DFT results

Ga2S5 in C2/c / HSE06+D3 / average volume per atom: 20.8 Å^3/atom
HfTi2 in P6/mmm / r2SCAN meta-GGA / average volume per atom: 19.1 Å^3/atom
YMg$_{2}$In$_{3}$ (110) in Pmmm / DFT (PBEsol) / E$_{surf}$: 0.70 J m⁻²
Sb$_{2}$AsTe (10$\bar{1}$4) in R$\bar{3}$m / r2SCAN+rVV10 / E$_{vac}$ − E$_{F}$: 4.45 eV
Sr$_{4}$SnN$_{4}$ in P$\bar{1}$ / r2SCAN+U / ΔH$_{f}$: -0.69 eV/atom
Na2AlSn(PO4)3 in Cc / PBE0 / ΔH$_{f}$: -2.39 eV/atom
praseodymium zirconate pyrochlore / r2SCANh (remark: 4f levels left out) / computed E$_{gap}$: 5.14 eV
ordered BaZr$_{0.75}$Ti$_{0.25}$O$_{3}$ (201) in P4/mmm / r2SCAN meta-GGA / E$_{surf}$: 1.26 J m⁻²
NiGaSn in F$\bar{4}$3m, wavelength: 555, thickness: 200 / PBEsol, from the optical spectrum / Drude plasma energy ħω_p: 7.20 eV
N-phase sodium niobate / r2SCAN meta-GGA / modulus of elasticity in shear: 53 GPa / Young's modulus: 138 GPa
Al$_{4}$TiO$_{8}$ in C2/m / r2SCAN meta-GGA / Debye-averaged speed of sound: 5.94 km/s / longitudinal sound velocity along the fastest direction: 11.06 km/s / lowest elastic wave velocity along any direction: 4.59 km/s / acoustic impedance Z (polycrystal): 34.0 MRayl / κ$_{min}$ (Cahill, 300 K): 1.60 W m-1 K-1
Nb3BeC in Cmcm / r2SCAN meta-GGA / B$_{0}$: 208 GPa